Relaxed structures from a DFT study of SiHN(C(CH3)(NCH3))(CH3) adsorbed on Ni/Si-terminated NiSi(010) (axes b < a < c)

They can include metastable forms and reference structures, such as a clean host or a free molecule. Learned potentials proposed many of the starting structures, and made any amorphous part.

A slab (C4H10N2Ni40Si41), relaxed in rev-vdW-DF2 with the first 32 atoms held:
97
Lattice="11.2008 0 0 -5.6004 10.3126 0 0 0 25" pbc="T T F"
Ni 1.742 0.04 6
Ni 7.342 0.04 6
Si -0.473 0.931 6
Si 5.128 0.931 6
Ni 1.058 2.618 6
Ni 6.659 2.618 6
Si 3.273 3.509 6
Si 8.873 3.509 6
Ni 1.742 5.196 6
Ni 7.343 5.196 6
Si -0.473 6.087 6
Si 5.128 6.087 6
Ni 1.058 7.774 6
Ni 6.659 7.774 6
Si -2.328 8.666 6
Si 3.273 8.666 6
Si 2.328 1.647 7.682
Si 7.928 1.647 7.682
Ni -1.058 2.538 7.682
Ni 4.542 2.538 7.682
Si 0.473 4.225 7.682
Si 6.073 4.225 7.682
Ni -1.742 5.117 7.682
Ni 3.858 5.117 7.682
Si -3.273 6.803 7.682
Si 2.328 6.803 7.682
Ni -1.058 7.695 7.682
Ni 4.542 7.695 7.682
Si 0.473 9.382 7.682
Si 6.073 9.382 7.682
Ni -1.742 10.273 7.682
Ni 3.858 10.273 7.682
Si 5.164 0.936 9.309
Ni 6.663 2.635 9.341
Si 3.255 3.525 9.332
Si 5.146 6.087 9.339
Ni 6.648 7.786 9.343
Si -2.365 8.657 9.319
Ni 1.725 0.044 9.376
Ni 7.373 0.046 9.363
Si -0.493 0.926 9.367
Ni 1.031 2.63 9.353
Si 8.86 3.524 9.356
Ni 1.741 5.214 9.362
Ni 7.336 5.221 9.414
Si -0.465 6.088 9.351
Ni 1.078 7.784 9.384
Si 3.286 8.672 9.357
Ni -1.729 10.275 10.935
Si 7.92 1.622 11.042
Si 2.358 1.659 10.975
Ni -1.114 2.547 11.046
Ni 4.534 2.516 10.966
Si 0.413 4.231 11.006
Si 6.04 4.198 11.049
Ni 3.894 5.117 11.011
Ni -1.073 7.701 10.962
Ni 4.556 7.675 11.025
Si 0.435 9.408 10.997
Si 6.06 9.356 11.048
Ni -1.757 5.144 11.062
Si 2.395 6.823 11.056
Si -3.285 6.889 11.1
Ni 3.894 10.249 11.1
Ni 1.84 0.068 12.522
Ni 1.061 2.635 12.491
Ni 1.726 5.213 12.497
Ni 7.29 5.259 12.536
Ni 1.054 7.839 12.503
Ni 7.316 0.036 12.557
Ni 6.61 2.607 12.57
Si 3.174 3.467 12.566
Si -0.377 6.102 12.644
Si 5.157 0.846 12.684
Si -0.534 1.031 12.73
Si 8.708 3.506 12.671
Si 5.183 6.141 12.703
Si -2.242 8.694 12.692
Ni 6.725 7.913 12.762
Si 3.253 8.627 12.757
N 4.233 6.466 14.168
Si -5.1 10.081 14.302
C 4.181 7.899 14.397
N 5.632 8.364 14.517
H 4.156 4.51 14.902
C 3.916 5.529 15.239
H 2.842 5.548 15.492
H 6.402 6.64 15.502
H 2.315 7.971 15.493
H 0.958 0.287 15.633
C 6.36 7.728 15.648
C 3.354 8.311 15.613
H -3.806 8.099 15.658
H 3.339 9.409 15.691
H 4.494 5.713 16.162
H 3.742 7.899 16.557
H 5.895 7.96 16.621

A slab (C4H10N2Ni40Si41), relaxed in rev-vdW-DF2 with the first 32 atoms held:
97
Lattice="11.2008 0 0 -5.6004 10.3126 0 0 0 25" pbc="T T F"
Ni 1.742 0.04 6
Ni 7.342 0.04 6
Si -0.473 0.931 6
Si 5.128 0.931 6
Ni 1.058 2.618 6
Ni 6.659 2.618 6
Si 3.273 3.509 6
Si 8.873 3.509 6
Ni 1.742 5.196 6
Ni 7.343 5.196 6
Si -0.473 6.087 6
Si 5.128 6.087 6
Ni 1.058 7.774 6
Ni 6.659 7.774 6
Si -2.328 8.666 6
Si 3.273 8.666 6
Si 2.328 1.647 7.682
Si 7.928 1.647 7.682
Ni -1.058 2.538 7.682
Ni 4.542 2.538 7.682
Si 0.473 4.225 7.682
Si 6.073 4.225 7.682
Ni -1.742 5.117 7.682
Ni 3.858 5.117 7.682
Si -3.273 6.803 7.682
Si 2.328 6.803 7.682
Ni -1.058 7.695 7.682
Ni 4.542 7.695 7.682
Si 0.473 9.382 7.682
Si 6.073 9.382 7.682
Ni -1.742 10.273 7.682
Ni 3.858 10.273 7.682
Ni 1.76 0.046 9.35
Si -0.458 0.947 9.333
Si 5.135 0.919 9.349
Ni 1.065 2.618 9.346
Ni 7.359 5.199 9.347
Si 5.15 6.107 9.33
Ni 1.038 7.792 9.341
Si -2.335 8.66 9.336
Si 3.239 8.685 9.333
Ni 7.326 0.058 9.398
Ni 6.658 2.625 9.353
Si 3.255 3.495 9.354
Si 8.897 3.529 9.369
Ni 1.733 5.206 9.395
Si -0.464 6.078 9.354
Ni 6.666 7.798 9.381
Si 7.961 1.685 11.023
Ni 4.528 2.494 11.025
Si 6.015 4.219 10.986
Ni 3.85 5.14 10.951
Si -3.242 6.771 11.016
Si 2.326 6.873 11.04
Ni -1.07 7.68 11.008
Ni 4.499 7.725 10.973
Si 6.054 9.434 11.023
Ni -1.707 10.218 11.021
Ni 3.885 10.309 11.004
Si 2.345 1.59 11.054
Ni -1.053 2.532 11.058
Si 0.489 4.157 11.056
Ni -1.682 5.128 11.101
Si 0.45 9.371 11.098
Ni 6.561 7.772 12.428
Ni 7.37 0.14 12.534
Ni 6.677 2.707 12.544
Ni 1.787 5.227 12.481
Ni 7.294 5.208 12.517
Ni 1.133 2.617 12.622
Si 3.261 3.518 12.639
Si 5.149 6.034 12.631
Si 3.235 8.718 12.643
Ni 1.813 0.015 12.695
Si -0.334 0.876 12.678
Si 5.232 0.985 12.739
Si 8.8 3.511 12.681
Si -0.3 6.148 12.665
Ni 1.126 7.882 12.685
Si -2.501 8.463 12.707
N -0.402 7.175 14.151
Si 3.534 0.349 14.253
C -1.681 7.939 14.425
H -2.817 6.081 14.643
H 1.17 6.085 15.037
N -1.502 9.216 15.11
C -2.661 7.03 15.184
C 0.355 6.755 15.349
H -3.639 7.525 15.281
H 3.272 1.327 15.364
H 0.803 7.634 15.835
H -0.277 6.212 16.071
H -2.303 6.787 16.196
C -1.471 9.253 16.578
H -1.084 10.229 16.898
H -0.804 8.485 16.991
H -2.47 9.118 17.032

A slab (C4H10N2Ni40Si41), relaxed in rev-vdW-DF2 with the first 32 atoms held:
97
Lattice="11.2008 0 0 -5.6004 10.3126 0 0 0 25" pbc="T T F"
Ni 1.742 0.04 6
Ni 7.342 0.04 6
Si -0.473 0.931 6
Si 5.128 0.931 6
Ni 1.058 2.618 6
Ni 6.659 2.618 6
Si 3.273 3.509 6
Si 8.873 3.509 6
Ni 1.742 5.196 6
Ni 7.343 5.196 6
Si -0.473 6.087 6
Si 5.128 6.087 6
Ni 1.058 7.774 6
Ni 6.659 7.774 6
Si -2.328 8.666 6
Si 3.273 8.666 6
Si 2.328 1.647 7.682
Si 7.928 1.647 7.682
Ni -1.058 2.538 7.682
Ni 4.542 2.538 7.682
Si 0.473 4.225 7.682
Si 6.073 4.225 7.682
Ni -1.742 5.117 7.682
Ni 3.858 5.117 7.682
Si -3.273 6.803 7.682
Si 2.328 6.803 7.682
Ni -1.058 7.695 7.682
Ni 4.542 7.695 7.682
Si 0.473 9.382 7.682
Si 6.073 9.382 7.682
Ni -1.742 10.273 7.682
Ni 3.858 10.273 7.682
Ni 7.33 0.08 9.335
Ni 7.357 5.176 9.346
Si 5.185 6.042 9.314
Si -0.445 6.08 9.321
Si -2.334 8.684 9.341
Si 3.216 8.708 9.284
Ni 1.765 0.067 9.356
Si 5.103 0.944 9.379
Si -0.486 1.008 9.359
Ni 1.08 2.633 9.38
Ni 6.652 2.629 9.426
Si 3.296 3.464 9.387
Si 8.881 3.483 9.382
Ni 1.744 5.179 9.387
Ni 1.031 7.793 9.353
Ni 6.681 7.788 9.354
Ni 4.548 7.706 10.794
Si 6.014 9.439 10.944
Ni -1.72 5.127 10.978
Ni 3.871 5.09 10.959
Si -3.313 6.739 11.034
Si 2.405 6.84 10.96
Ni -1.091 7.684 11.005
Si 0.487 9.389 11.011
Ni 3.871 10.31 10.981
Si 2.371 1.604 11.063
Si 7.908 1.622 11.085
Si 0.44 4.213 11.073
Si 6.049 4.236 11.107
Ni -1.694 10.216 11.107
Ni 4.544 2.476 11.156
Ni -1.146 2.588 11.191
Ni 6.475 7.846 12.443
Ni 1.7 0.011 12.543
Ni 1.814 5.261 12.479
Ni 1.067 2.623 12.557
Ni 6.685 2.628 12.632
Si -0.297 6.15 12.598
Ni 1.173 7.849 12.593
Si -2.558 8.489 12.637
Si 3.39 8.565 12.617
Ni 1.856 10.29 12.585
Si -0.395 0.878 12.67
Si 3.178 3.487 12.695
Ni 7.141 5.381 12.706
Si 4.98 6.165 12.653
Si 8.714 3.802 12.776
Si 5.288 0.728 12.858
N -2.499 5.19 14.118
Si -0.142 8.883 14.086
C -1.391 6.191 14.204
N -1.794 7.735 14.239
H 7.335 4.013 15.199
H -3.646 7.673 15.299
C 8.107 4.766 15.411
H -0.162 4.86 15.372
C -0.494 5.909 15.412
H 0.409 6.535 15.379
C -2.644 8.116 15.399
H -2.76 9.211 15.41
H 0.101 9.048 15.565
H 7.625 5.608 15.928
H 8.852 4.31 16.081
H -2.174 7.806 16.343
H -0.994 6.075 16.378

A slab (C4H10N2Ni40Si41), relaxed in rev-vdW-DF2 with the first 32 atoms held:
97
Lattice="11.2008 0 0 -5.6004 10.3126 0 0 0 25" pbc="T T F"
Ni 1.742 0.04 6
Ni 7.342 0.04 6
Si -0.473 0.931 6
Si 5.128 0.931 6
Ni 1.058 2.618 6
Ni 6.659 2.618 6
Si 3.273 3.509 6
Si 8.873 3.509 6
Ni 1.742 5.196 6
Ni 7.343 5.196 6
Si -0.473 6.087 6
Si 5.128 6.087 6
Ni 1.058 7.774 6
Ni 6.659 7.774 6
Si -2.328 8.666 6
Si 3.273 8.666 6
Si 2.328 1.647 7.682
Si 7.928 1.647 7.682
Ni -1.058 2.538 7.682
Ni 4.542 2.538 7.682
Si 0.473 4.225 7.682
Si 6.073 4.225 7.682
Ni -1.742 5.117 7.682
Ni 3.858 5.117 7.682
Si -3.273 6.803 7.682
Si 2.328 6.803 7.682
Ni -1.058 7.695 7.682
Ni 4.542 7.695 7.682
Si 0.473 9.382 7.682
Si 6.073 9.382 7.682
Ni -1.742 10.273 7.682
Ni 3.858 10.273 7.682
Ni 7.361 0.045 9.348
Si -0.461 0.913 9.348
Si 5.142 0.946 9.334
Ni 6.664 2.617 9.349
Si 8.85 3.5 9.348
Ni 1.76 5.199 9.344
Si -0.449 6.11 9.327
Si 5.138 6.085 9.349
Ni 6.639 7.796 9.345
Si -2.359 8.684 9.335
Si 3.267 8.662 9.336
Ni 1.726 0.055 9.401
Ni 1.059 2.623 9.351
Si 3.294 3.521 9.367
Ni 7.33 5.209 9.399
Ni 1.064 7.799 9.378
Ni -1.748 5.146 10.945
Si 2.359 1.681 11.027
Ni -1.067 2.502 11.001
Si 0.418 4.223 10.983
Si 2.355 6.774 11.01
Si -3.274 6.879 11.046
Ni -1.102 7.726 10.98
Ni 4.528 7.688 11.014
Si 0.46 9.429 11.025
Ni 3.9 10.217 11.023
Ni -1.714 10.306 11.008
Si 7.949 1.582 11.051
Ni 4.545 2.525 11.063
Si 6.08 4.154 11.058
Ni 3.908 5.126 11.077
Si 6.058 9.362 11.118
Ni 0.964 7.767 12.434
Ni 1.767 0.144 12.548
Ni 1.081 2.717 12.543
Ni 1.699 5.214 12.517
Ni 7.386 5.223 12.467
Ni 6.737 2.608 12.615
Si 8.864 3.516 12.62
Si -0.448 6.03 12.629
Si 5.291 6.159 12.623
Si 5.273 0.867 12.679
Si -0.375 1.012 12.724
Si 3.205 3.522 12.681
Ni 6.744 7.87 12.718
Si 3.102 8.434 12.728
Si -2.361 8.723 12.656
Ni 1.822 10.31 12.702
Si 9.128 0.353 14.233
N 5.182 7.09 14.165
C 3.955 7.924 14.435
H 2.798 6.119 14.911
H 6.601 5.763 14.976
N 4.207 9.239 15.015
C 5.805 6.431 15.339
C 2.956 7.139 15.301
H 1.985 7.655 15.301
H 8.901 1.305 15.377
H 5.078 5.819 15.896
H 6.259 7.164 16.016
H 6.081 9.341 16.03
C 4.995 9.385 16.232
H 3.297 7.064 16.346
H 10.385 0.056 16.678
H 4.742 8.617 16.981

A slab (C4H10N2Ni40Si41), relaxed in rev-vdW-DF2 with the first 32 atoms held:
97
Lattice="11.2008 0 0 -5.6004 10.3126 0 0 0 25" pbc="T T F"
Ni 1.742 0.04 6
Ni 7.342 0.04 6
Si -0.473 0.931 6
Si 5.128 0.931 6
Ni 1.058 2.618 6
Ni 6.659 2.618 6
Si 3.273 3.509 6
Si 8.873 3.509 6
Ni 1.742 5.196 6
Ni 7.343 5.196 6
Si -0.473 6.087 6
Si 5.128 6.087 6
Ni 1.058 7.774 6
Ni 6.659 7.774 6
Si -2.328 8.666 6
Si 3.273 8.666 6
Si 2.328 1.647 7.682
Si 7.928 1.647 7.682
Ni -1.058 2.538 7.682
Ni 4.542 2.538 7.682
Si 0.473 4.225 7.682
Si 6.073 4.225 7.682
Ni -1.742 5.117 7.682
Ni 3.858 5.117 7.682
Si -3.273 6.803 7.682
Si 2.328 6.803 7.682
Ni -1.058 7.695 7.682
Ni 4.542 7.695 7.682
Si 0.473 9.382 7.682
Si 6.073 9.382 7.682
Ni -1.742 10.273 7.682
Ni 3.858 10.273 7.682
Ni 7.383 0.059 9.311
Si -0.454 0.932 9.348
Si 5.157 0.975 9.332
Si 3.241 3.502 9.347
Si -0.471 6.096 9.343
Si 5.13 6.092 9.332
Ni 1.051 7.783 9.339
Si 3.277 8.659 9.347
Ni 1.75 0.036 9.361
Ni 1.058 2.623 9.378
Ni 6.681 2.654 9.415
Si 8.884 3.513 9.366
Ni 1.711 5.208 9.389
Ni 7.354 5.21 9.351
Ni 6.653 7.768 9.369
Si -2.349 8.646 9.357
Si 0.49 9.411 10.93
Ni -1.696 10.262 10.939
Si 8.001 1.605 11.03
Ni 4.495 2.574 11.049
Si 6.03 4.302 11.035
Ni -1.741 5.131 11.038
Ni 3.806 5.138 10.967
Ni -1.088 7.692 11.013
Ni 4.491 7.663 11.04
Si 6.075 9.306 11.024
Ni 3.923 10.247 11.03
Si 2.355 1.603 11.067
Ni -1.05 2.522 11.065
Si 0.425 4.226 11.065
Si -3.263 6.806 11.069
Si 2.286 6.851 11.056
Ni 6.673 2.663 12.442
Ni 7.33 0.081 12.54
Ni -3.748 10.156 12.533
Si -0.215 0.84 12.599
Ni 1.097 2.66 12.561
Ni 1.629 5.309 12.583
Ni 6.555 7.703 12.578
Ni 0.919 7.901 12.595
Si 5.204 1.011 12.686
Si 8.782 3.515 12.662
Si 3.164 3.603 12.67
Ni 7.295 5.244 12.713
Si 5.088 5.985 12.701
Si 3.144 8.633 12.677
Si -0.545 6.149 12.751
Si -1.174 9.129 12.976
Si -2.928 7.911 13.958
N -1.815 3.95 14.239
N -1.778 6.377 14.264
C -2.662 5.135 14.36
H -0.667 2.4 15.016
H -0.32 7.498 15.335
C -1.413 3.129 15.369
H -3.215 8.21 15.409
H 6.975 4.251 15.526
C -0.923 6.59 15.477
C 7.65 5.117 15.594
H -0.238 5.739 15.6
H 7.027 6.017 15.669
H 8.944 2.564 15.808
H -0.946 3.729 16.164
H -1.55 6.711 16.371
H 8.227 5.017 16.532
